Calculated properties

formula	symmetry	theory	remark	ω_max(Γ) [cm^-1]
Be2NaRbF6	P1	r2SCAN+rVV10	without LO-TO splitting	942
LiO2	C2/m	r2SCAN+rVV10	without LO-TO splitting	1173